Calculated properties

crystal; space group; system; theory; remark; result
AgNO2; Imm2; electrons; HSE06 + SOC; -; "Seebeck coefficient at 600 K (doping 1e+18 per cm³) -735 μV/K; Seebeck coefficient at 600 K (doping 1e+19 per cm³) -536 μV/K; Seebeck coefficient at 600 K (doping 1e+20 per cm³) -340 μV/K; Seebeck coefficient at 600 K (doping 1e+21 per cm³) -152 μV/K"
monoclinic AlNbO4; C2/m; electrons; HSE06 + SOC; -; "Seebeck coefficient at 600 K (doping 1e+18 per cm³) -703 μV/K; Seebeck coefficient at 600 K (doping 1e+19 per cm³) -505 μV/K; Seebeck coefficient at 600 K (doping 1e+20 per cm³) -308 μV/K; Seebeck coefficient at 600 K (doping 1e+21 per cm³) -122 μV/K"
CuInMo2O8; C2/c; electrons; r²SCAN + SOC; The undoped crystal's own electrons and holes change the coefficient by 10 μV/K or more up to 10¹⁹ per cm³ at 600 K and up to 10²⁰ at 900 K, and the second set's often at heavier doping and lower temperature too. Those values hang on the gap, and on giving electrons and holes the same relaxation time. r2SCAN usually makes a gap too narrow. HSE06 gives these bands a gap of 1.18 eV; "Seebeck coefficient at 600 K (doping 1e+18 per cm³) -234 μV/K; Seebeck coefficient at 600 K (doping 1e+19 per cm³) -436 μV/K; Seebeck coefficient at 600 K (doping 1e+20 per cm³) -321 μV/K; Seebeck coefficient at 600 K (doping 1e+21 per cm³) -132 μV/K"
C20H12FeN8Pd; P-1; electrons; HSE06 + SOC; The electrons are so heavy that they may hop rather than move in bands, which the calculation assumes; "Seebeck coefficient at 600 K (doping 1e+18 per cm³) -735 μV/K; Seebeck coefficient at 600 K (doping 1e+19 per cm³) -536 μV/K; Seebeck coefficient at 600 K (doping 1e+20 per cm³) -336 μV/K; Seebeck coefficient at 600 K (doping 1e+21 per cm³) -120 μV/K"
TeSO4; Ima2; holes; r²SCAN + SOC; -; "Seebeck coefficient at 600 K (doping 1e+18 per cm³) 779 μV/K; Seebeck coefficient at 600 K (doping 1e+19 per cm³) 581 μV/K; Seebeck coefficient at 600 K (doping 1e+20 per cm³) 382 μV/K; Seebeck coefficient at 600 K (doping 1e+21 per cm³) 183 μV/K"
Sr4ZrN4; P-1; holes; r²SCAN + SOC; The undoped crystal's own electrons and holes change the coefficient by 10 μV/K or more up to 10¹⁸ per cm³ at 900 K, and the second set's often at heavier doping and lower temperature too. Those values hang on the gap, and on giving electrons and holes the same relaxation time. r2SCAN usually makes a gap too narrow. HSE06 gives these bands a gap of 1.76 eV; "Seebeck coefficient at 600 K (doping 1e+18 per cm³) 722 μV/K; Seebeck coefficient at 600 K (doping 1e+19 per cm³) 523 μV/K; Seebeck coefficient at 600 K (doping 1e+20 per cm³) 327 μV/K; Seebeck coefficient at 600 K (doping 1e+21 per cm³) 141 μV/K"
PbPtF6; R-3m; electrons; HSE06 + SOC; -; "Seebeck coefficient at 600 K (doping 1e+18 per cm³) -541 μV/K; Seebeck coefficient at 600 K (doping 1e+19 per cm³) -345 μV/K; Seebeck coefficient at 600 K (doping 1e+20 per cm³) -169 μV/K; Seebeck coefficient at 600 K (doping 1e+21 per cm³) -77 μV/K"
ZnAl2Se4; Fd-3m; holes; HSE06 + SOC; -; "Seebeck coefficient at 600 K (doping 1e+18 per cm³) 731 μV/K; Seebeck coefficient at 600 K (doping 1e+19 per cm³) 532 μV/K; Seebeck coefficient at 600 K (doping 1e+20 per cm³) 334 μV/K; Seebeck coefficient at 600 K (doping 1e+21 per cm³) 134 μV/K"
L12 HoAl3; -; electrons; hybrid DFT (HSE06); -; "Seebeck coefficient at 600 K (doping 1e+18 per cm³) 0 μV/K; Seebeck coefficient at 600 K (doping 1e+19 per cm³) 0 μV/K; Seebeck coefficient at 600 K (doping 1e+20 per cm³) 0 μV/K; Seebeck coefficient at 600 K (doping 1e+21 per cm³) 0 μV/K"
Na2SeO4; Fddd; electrons; r²SCAN + SOC; -; "Seebeck coefficient at 600 K (doping 1e+18 per cm³) -503 μV/K; Seebeck coefficient at 600 K (doping 1e+19 per cm³) -307 μV/K; Seebeck coefficient at 600 K (doping 1e+20 per cm³) -131 μV/K"
Ga2GeS; I-42d; holes; r²SCAN + SOC; The undoped crystal's own electrons and holes change the coefficient by 10 μV/K or more up to 10¹⁸ per cm³ at 900 K, and the second set's often at heavier doping and lower temperature too. Those values hang on the gap, and on giving electrons and holes the same relaxation time. r2SCAN usually makes a gap too narrow. HSE06 gives these bands a gap of 1.54 eV; "Seebeck coefficient at 600 K (doping 1e+18 per cm³) 717 μV/K; Seebeck coefficient at 600 K (doping 1e+19 per cm³) 520 μV/K; Seebeck coefficient at 600 K (doping 1e+20 per cm³) 326 μV/K; Seebeck coefficient at 600 K (doping 1e+21 per cm³) 148 μV/K"
LiHoO2; P2_1/c; electrons; r²SCAN + SOC; -; "Seebeck coefficient at 600 K (doping 1e+18 per cm³) -486 μV/K; Seebeck coefficient at 600 K (doping 1e+19 per cm³) -291 μV/K; Seebeck coefficient at 600 K (doping 1e+20 per cm³) -119 μV/K"
NaLuS2; R-3m; electrons; HSE06 + SOC; -; "Seebeck coefficient at 600 K (doping 1e+18 per cm³) -619 μV/K; Seebeck coefficient at 600 K (doping 1e+19 per cm³) -422 μV/K; Seebeck coefficient at 600 K (doping 1e+20 per cm³) -230 μV/K; Seebeck coefficient at 600 K (doping 1e+21 per cm³) -79 μV/K"
Sc2(SeO3)2(SeO4); P2_1/c; electrons; hybrid DFT (HSE06); -; "Seebeck coefficient at 600 K (doping 1e+18 per cm³) -754 μV/K; Seebeck coefficient at 600 K (doping 1e+19 per cm³) -556 μV/K; Seebeck coefficient at 600 K (doping 1e+20 per cm³) -357 μV/K; Seebeck coefficient at 600 K (doping 1e+21 per cm³) -157 μV/K"
WO3; Pnma; electrons; r²SCAN + SOC; The undoped crystal's own electrons and holes change the coefficient by 10 μV/K or more up to 10¹⁸ per cm³ at 900 K, and the second set's often at heavier doping and lower temperature too. Those values hang on the gap, and on giving electrons and holes the same relaxation time. r2SCAN usually makes a gap too narrow. HSE06 gives these bands a gap of 1.95 eV; "Seebeck coefficient at 600 K (doping 1e+18 per cm³) -629 μV/K; Seebeck coefficient at 600 K (doping 1e+19 per cm³) -436 μV/K; Seebeck coefficient at 600 K (doping 1e+20 per cm³) -260 μV/K; Seebeck coefficient at 600 K (doping 1e+21 per cm³) -89 μV/K"
MgZn3F8; Cm; holes; r²SCAN + SOC; -; "Seebeck coefficient at 600 K (doping 1e+18 per cm³) 763 μV/K; Seebeck coefficient at 600 K (doping 1e+19 per cm³) 565 μV/K; Seebeck coefficient at 600 K (doping 1e+20 per cm³) 366 μV/K; Seebeck coefficient at 600 K (doping 1e+21 per cm³) 169 μV/K"
LaYCu2O2S2; P4mm; electrons; r²SCAN + SOC; -; "Seebeck coefficient at 600 K (doping 1e+18 per cm³) -524 μV/K; Seebeck coefficient at 600 K (doping 1e+19 per cm³) -331 μV/K; Seebeck coefficient at 600 K (doping 1e+20 per cm³) -176 μV/K; Seebeck coefficient at 600 K (doping 1e+21 per cm³) -65 μV/K"
MgZnSe2; Pmn2_1; electrons; HSE06 + SOC; -; "Seebeck coefficient at 600 K (doping 1e+18 per cm³) -361 μV/K; Seebeck coefficient at 600 K (doping 1e+19 per cm³) -176 μV/K; Seebeck coefficient at 600 K (doping 1e+20 per cm³) -54 μV/K"
Ru3Al2Si3; P-1; electrons; r²SCAN + SOC; The undoped crystal's own electrons and holes change the coefficient by 10 μV/K or more up to 10¹⁸ per cm³ at 300 K, up to 10²⁰ at 600 K and up to 10²⁰ at 900 K, and the second set's often at heavier doping and lower temperature too. Those values, of which some even have their sign reversed, hang on the gap, and on giving electrons and holes the same relaxation time. HSE06 gives these bands a gap of 0.60 eV; "Seebeck coefficient at 600 K (doping 1e+18 per cm³) 151 μV/K; Seebeck coefficient at 600 K (doping 1e+19 per cm³) 5 μV/K; Seebeck coefficient at 600 K (doping 1e+20 per cm³) -255 μV/K; Seebeck coefficient at 600 K (doping 1e+21 per cm³) -132 μV/K"
BaY2PdO5; P4/mbm; electrons; r²SCAN + SOC; -; "Seebeck coefficient at 600 K (doping 1e+18 per cm³) -805 μV/K; Seebeck coefficient at 600 K (doping 1e+19 per cm³) -606 μV/K; Seebeck coefficient at 600 K (doping 1e+20 per cm³) -408 μV/K; Seebeck coefficient at 600 K (doping 1e+21 per cm³) -208 μV/K"
Al(OH)2Br·2H2O; C2/c; holes; HSE06 + SOC; The holes are so heavy that they may hop rather than move in bands, which the calculation assumes; "Seebeck coefficient at 600 K (doping 1e+18 per cm³) 828 μV/K; Seebeck coefficient at 600 K (doping 1e+19 per cm³) 630 μV/K; Seebeck coefficient at 600 K (doping 1e+20 per cm³) 431 μV/K; Seebeck coefficient at 600 K (doping 1e+21 per cm³) 235 μV/K"
rhombohedral LaOF; R-3m; holes; HSE06 + SOC; -; "Seebeck coefficient at 600 K (doping 1e+18 per cm³) 754 μV/K; Seebeck coefficient at 600 K (doping 1e+19 per cm³) 556 μV/K; Seebeck coefficient at 600 K (doping 1e+20 per cm³) 357 μV/K; Seebeck coefficient at 600 K (doping 1e+21 per cm³) 160 μV/K"
GeSeS; Pmm2; electrons; HSE06 + SOC; -; "Seebeck coefficient at 600 K (doping 1e+18 per cm³) -476 μV/K; Seebeck coefficient at 600 K (doping 1e+19 per cm³) -286 μV/K; Seebeck coefficient at 600 K (doping 1e+20 per cm³) -143 μV/K; Seebeck coefficient at 600 K (doping 1e+21 per cm³) -60 μV/K"
LiBeSb; P6_3mc; electrons; HSE06 + SOC; -; "Seebeck coefficient at 600 K (doping 1e+18 per cm³) -632 μV/K; Seebeck coefficient at 600 K (doping 1e+19 per cm³) -435 μV/K; Seebeck coefficient at 600 K (doping 1e+20 per cm³) -244 μV/K; Seebeck coefficient at 600 K (doping 1e+21 per cm³) -103 μV/K"